Calculated properties

With r2SCAN meta-GGA, we obtain for Ru segregated at the Σ3 (111)[11̄0] symmetric tilt grain boundary in fcc Ir (one impurity atom per 0.77 nm²) (remark: not checked against measurements) a surface segregation energy from a substitutional site in bulk Ir, solute at its most stable site on either fracture surface (negative if bound) of -0.10 eV.